[transition-state theory on rev-vdW-DF2//r2SCAN+rVV10 (no better than guessing on published processes)] pristine TiN(100) against an amorphous SiO2 surface carrying 4.1 OH groups per nm², initial uptake of MoCl5 after the inhibitor CF3COOH (100 Pa; a layer with a one-molecule gap in each cell wherever it stays), gas-phase precursor at a pressure of 10 Pa (remark: this method missed its lab check on sticking probabilities; first steps on ideal surfaces, not a film's selectivity; one patch of a glass that a learned potential made; the limits are for a further step that takes 1 s or no time; the slab has a lower form; this approach missed its lab check on selectivity; uptake on TiN(100) is rough): log₁₀ of uptake rate on TiN(100) over SiO2 (lower limit, 250 °C) = -10.0, log₁₀ of uptake rate on TiN(100) over SiO2 (lower limit, 400 °C) = -11.0, log₁₀ of uptake rate on TiN(100) over SiO2 (lower limit, 550 °C) = -11.6, upper bound of the log10 uptake-rate ratio of TiN(100) to SiO2 at 250 °C = 1.8, upper bound of the log10 uptake-rate ratio of TiN(100) to SiO2 at 400 °C = 1.6, upper bound of the log10 uptake-rate ratio of TiN(100) to SiO2 at 550 °C = 1.2